Simulation summary

Crystal	Space group	Theory	Remark	Result	observed
Al$_4$Ga$_4$P$_5$As$_3$	P3m1	DFT-PBEsol	-	ΔE$_f$ -0.43 eV atom⁻¹	-
In$_2$ScYN$_4$	I$\bar{4}$m2	PET-MAD-S 1.6 (machine-learned potential)	-	B$_0$ 185 GPa	-
monoclinic WNiO$_4$	-	DFT-PBEsol	-	calculated band gap 0.31 eV	band gap = 2.97 eV (wolframite)
ZnPb4SeTe4	Imm2	PET-OMat-S (machine-learned potential)	without LO-TO splitting	highest optical phonon frequency at Γ 150 cm^-1	-